We ran vdW-DF-C09 on MgCdZn₄Te₆ (Cm) and found that its electron band mass is 0.09 m_0.
When naphthalene (P2₁/c) (0.5 GPa) is calculated with HSE06+D3, the electron band mass is 3.28 m_0.
When Sc₃InAlN₅ (R3m) (4 GPa) is calculated with r2SCAN, the electron band mass is 0.49 m_0.
When TeAsI (P2₁/m) (under biaxial strain of +2.4% in the (100) plane) is calculated with GLLB-SC, the electron band mass is 0.28 m_0.
When AuGaSe₂ (Ibam) is calculated with rev-vdW-DF2, the electron band mass is 0.09 m_0.
We ran PBEsol on LiLa2NbO6 (P21/c) (-0.5% uniaxial strain along [001]) and found that its electron band mass is 2.04 m_0.
When Sb4N6S (Pnnm) is calculated with TASK, the electron band mass is 0.36 m_0.
When Cd₂Be₄Se₃Te₃ (P3m1) is calculated with LDA, the electron band mass is 0.14 m_0.
We ran HSE06 on AuAlSe2 (I-42d) and found that its electron band mass is 0.11 m_0.
When Mg₃Al₃Si₂TaO₁₄ (P321) is calculated with r²SCAN-L (remark: doubtful), the electron band mass is 3.71 m_0.
When ScGeNO₂ (Imma) is calculated with HSE06, the electron band mass is 0.88 m_0.
We ran mTASK on MgZrCoIn (F4̄3m) and found that its electron band mass is 1.18 m_0.
When C₁₂H₁₂CrO₆ (R3) (1 GPa) is calculated with rVV10 (remark: doubtful: two programs disagree under rVV10), the electron band mass is 3.79 m_0.
We ran r2SCAN on RbAu₂As (Cmcm) and found that its electron band mass is 0.20 m_0.
When Cs3Tl2GaO6 (C2/m) (+1.5% biaxial strain in the (010) plane) is calculated with HLE16, the electron band mass is 0.43 m_0.
We ran PBEsol on NaLiV2S4 (P-3m1) (on the lattice of NaLiTa2S4) (remark: doubtful: the gap is so narrow that the bands may be inverted) and found that its electron band mass is 0.88 m_0.
We ran r2SCAN on SrScAgTe₃ (C2/m) and found that its electron band mass is 0.47 m_0.
When ZnAl₄Sb₄S (R3m) (using the ZnAl₄As₄S cell parameters) is calculated with r2SCAN, the electron band mass is 0.24 m_0.
When Li₅PO (P4/mmm) is calculated with vdW-DF3-opt2, the electron band mass is 0.48 m_0.
We ran r2SCAN on CsCu2P (I41/amd) (at 0.5 GPa) and found that its electron band mass is 0.40 m_0.
When C₁₀H₄N₂S₂ (P1̄) is calculated with r²SCAN+D3(BJ) (remark: doubtful), the electron band mass is 2.08 m_0.
We ran HSEsol on C₉H₁₁NS₃ (P1) and found that its electron band mass is 3.04 m_0.
We ran PBEsol on TiSnPt₂S₈ (C2/m) (+0.8% strain applied along the [001] axis) and found that its electron band mass is 0.36 m_0.
We ran EV93 on SnPt₂S₃Se₃ (P3m1) (under biaxial strain of -0.8% in the (0001) plane) (remark: doubtful) and found that its electron band mass is 0.53 m_0.
We ran LDA on BaO (Pm-3m) (on the lattice of SrO) and found that its electron band mass is 0.38 m_0. As measured, unstrained BaO (phase not stated) has an electron mass of 0.86 m_e (500 to 700 K, polaron, Hall mobility).
We ran LDA on AlPSiS (P3m1) and found that its electron band mass is 0.45 m_0.
When Fr₃YLu₂S₆ (C2/m) is calculated with HSE06 (remark: doubtful), the electron band mass is 0.43 m_0.
When TiBr₂I₂ (Cmmm) (+1.8% [001]/[100] shear strain) is calculated with vdW-DF2 (remark: doubtful: the gap is so narrow that the bands may be inverted), the electron band mass is 0.51 m_0.
When magnesium acetylide (P4₂/mnm) (under biaxial strain of -0.75% in the (110) plane) is calculated with vdW-DF-C09, the electron band mass is 0.42 m_0.
We ran r²SCAN+D3(BJ) on Sc₄Sb₂Se₉ (Cm) (remark: doubtful) and found that its electron band mass is 0.92 m_0.
When YNbSe4 (I41/a) is calculated with PBEsol, the electron band mass is 1.05 m_0.
We ran r2SCAN on ScCsSe₂O₈ (P3̄m1) and found that its electron band mass is 0.67 m_0.